Calculated properties

r2SCAN shifted to the HSE06 gap gives Sr₂LaGaO₅ [#69] an E_onset (direct absorption, α = 1/μm) of 5.30 eV, a theoretical excess of the optical onset over the energy gap of 0.31 eV, an E_onset (direct absorption, α = 10/μm) of 6.19 eV, an absorption coefficient at 589 nm from direct transitions of 0.00 per μm and an ideal solar conversion efficiency of a 0.5 micron thick PV cell without phonon-assisted absorption of 0.0 %.